DFT results

Q: What does r²SCAN+U, with HSE06's ε∞ give for BaCo(SO₄)₂ (C2/m, no. 12)?
A: The ε(0) is 9.

As measured, NaNbO3 (Pbcm) has a static permittivity of 260 (298 K, at 1 kHz).
Q: What does r²SCANh give for ilmenite-type NaNbO3 (R-3)?
A: The ε(0) is 14.

Q: What does r²SCAN give for SrZn2O3 (Imm2)?
A: The ε(0) is 11.

Q: What does r²SCAN give for Mg₂SnGeN₄ (Pmn2₁, no. 31)?
A: The ε(0) is 9.

Q: What does r²SCAN+rVV10 give for InGeSiP (Pmn2₁, no. 31)?
A: The ε(0) is 13.

Q: What does r²SCAN0 give for HoGeF₇ (P2₁/c, no. 14)?
A: The ε(0) is 6.

Task: estimate the r²SCAN+U, with HSE06's ε∞ result for TiV2O6 (P21).
Answer: ε(0) 117

Q: What does HSEsol give for Ga3AlAs4 (I-42m)?
A: The ε(0) is 12.

Q: What does HSE06 give for SrCuBSe₃ (P2₁, no. 4)?
A: The ε(0) is 10.

Task: estimate the PBE0 result for Lu₂HfO₅ (Cmcm, no. 63).
Answer: ε(0) 11

Task: estimate the r²SCAN result for LiBiF₄ (I4₁/a, no. 88).
Answer: ε(0) 19

As measured, Al2SiO5 (sillimanite, Pnma) has a static permittivity of 11 (at 1 MHz).
Q: What does r²SCAN give for Al₂SiO₅ (Cmc2₁, no. 36)?
A: The ε(0) is 5.